{"formula": "cubic boron nitride", "case": "nitrogen self-interstitial (N(i)), charge 0, spin 1/2, about D2 symmetry, nucleus: B with 4 N at 1.53 to 1.57 Å, 3.58 Å from the atom with the most spin, mean of 4 alike", "xc": "r²SCAN on HSE06 geometries", "C_Q(¹¹B) [MHz]": 0.20, "N↑ − N↓ in the atom's Voronoi cell [electrons]": 0.008}